## V3Cr4 intermetallic (space group R-3), substitutional Ta on the vanadium site (Ta_V), 1 out of 12
GGA-PBEsol results
energy of substitution: 0.51 eV

## Ta3Cr intermetallic (space group P4/mmm), (110) surface, 4.5 Å thick film
r²SCAN results
calculated band gap E_g: 0.00 eV

## Ca4RhAu3 intermetallic (space group R-3m), neutral Rh antisite on the Au site (Rh_Au) (14-fold site), calculated in a cell of 32 atoms
r²SCAN+SOC results
density of electronic states g(E) within roughly 0.4 eV on either side of the Fermi level: 0.432 states/eV per atom

## spinel CdAl2O4 (space group Fd-3m)
HSE results
theoretical density: 5.224 g/cc
⟨d_NN⟩: 1.962 Å
unit-cell edge length a: 8.367 Å
average bond length from Al to its 6 closest atoms: 1.938 Å